Crystal, Case, Functional, Remark, Mean ICOHP per O–Pt bond for O adsorbed in an fcc hollow and coordinated to 3 Pt [eV], ICOBI_avg(O–Pt) for fcc-hollow O adatoms each bound to 3 Pt
Pt(111) + 3.7 O/nm² (adsorbed on the bare surface), 0.80 nm² cell, r2SCAN+rVV10, from a provisional projection; r2SCAN+rVV10's magnetism here may be an artefact, -3.21, 0.43